Computed values

r2SCAN-D4//ωB97X-D3(BJ) gives AlF₃⁻ formation by DEA to AlF₃(py) with loss of pyridine in the gas phase (py: pyridine) (remark: not checked against measurements) a 0 K thermochemical limit for the reaction of 0.82 eV.
TASK on r2SCAN+rVV10 geometries predicts that 2H-stacked MoTe₂ (P63/mmc) in which tantalum substitutes for 3.12% of the molybdenum atoms (impurity density 4.1×10²⁰ cm⁻³) (bulk layered structure, periodically repeated neutral impurities, r2SCAN+rVV10 lattice of the pure host, spin-orbit coupling not included) (remark: not checked against measurements) has an impurity scattering potential for holes (rms matrix element times cell volume) at q = 0.89 Å⁻¹ and 0.13 eV from the valence band edge of 54 eV Å³.
HSE06 on r2SCAN+rVV10 geometries predicts that wurtzite ZnO doped with 50% Mg on the cation sites ((0001) layer biaxially strained by -2%, one Zn₂₄Mg₂₄O₄₈ quasirandom cell, no configurational averaging) (remark: this method missed its lab check) has a calculated band gap Eg (counting any defect levels) of 3.7 eV.
PBEsol gives wurtzite AlN with O on 6.25% of the anion sites and compensating vacancies on 2.08% of the cation sites (stress-free, Al47N45O3 cell) (remark: the same calculation in r2SCAN+rVV10 missed its lab check) an ε∞ (E ⊥ c) of 4.43 and an ion-clamped dielectric constant parallel to c of 4.64.
PBE0-D3(BJ)//ωB97X-D3(BJ) gives the gas-phase dissociative ionization e⁻ + Ga(EtCp)Me2 → GaMe2 + EtCp⁺ + 2 e⁻ (remark: not checked against measurements; a ground state's spin is unsure) a 0 K thermochemical limit for the reaction of 10.67 eV.
a collision-limit estimate on r2SCAN-D4//PBE0-D3(BJ) predicts that the gas-phase reaction WBr2 → WBr + Br (remark: not checked against measurements; a ground state's spin is unsure) has an upper bound on log10(k∞/s⁻¹) at 200 °C of -26.1, an upper bound on log10(k∞/s⁻¹) at 300 °C of -18.8 and an upper bound on log10(k∞/s⁻¹) at 400 °C of -13.7.
r2SCAN+rVV10 gives a vacuum-separated ZrO₂ (001) slab containing 6 cation planes and constructed from the non-centrosymmetric orthorhombic structure (space group Pca2_1) (polar axis c, with 2 × (OH⁻ added on the positive face and H⁺ added on the negative face) per 27 Å² cell, faces named by its polarization as cut) (remark: not checked against measurements; the film left that phase as it relaxed, and what it became depends on the search) a surface excess energy per unit area relative to the parent crystal and gaseous H₂O at 0 K, averaged over both sides of 0.448 J m-2 and a relative energy (references: bulk monoclinic P21/c and free H₂O, 0 K) of 159.0 meV per cation.
r2SCAN + SOC + Boltzmann transport with a constant mean free path gives vulcanite copper monotelluride (structure optimized with r2SCAN, axes chosen so that c > b > a) (remark: not checked against measurements; without dispersion, so weakly bound layers or chains may lie too far apart; the lattice has imaginary phonons at 295 K in one or more functionals) a transverse ordinary magnetoresistance Δρ/ρ0 (three-axis mean, B × mean free path = 100 T·nm) of 0.95 %, a transverse ordinary magnetoresistance Δρ/ρ0 (three-axis mean, B × mean free path = 1000 T·nm) of 33 %, an orbital Δρ/ρ (B ∥ I, three-axis average, Bℓ = 100 T nm) of 0.93 % and an orbital Δρ/ρ (B ∥ I, three-axis average, Bℓ = 1000 T nm) of 19 %.